[r2SCAN+rVV10] hydroxylated monoclinic ZrO2(-111), with 4.5 bridging OH per nm², reaction [C5H7O2]* + Zr(NMe2)4 → NMe2* + [C5H7O2]Zr(NMe2)3* (Zr(NMe2)4 = tetrakis(dimethylamido)zirconium) at a full inhibitor layer of acetylacetone (enol) (bound by Hacac + OH* → C5H7O2* + H2O; 3.0 per nm²), 1.33 nm² cell (remark: an unconfirmed saddle): TS bond length of the reacting Zr–O pair = 4.28 Å, shorter reacting N-Zr distance at the transition state = 2.74 Å, longer reacting N-Zr distance at the transition state = 2.83 Å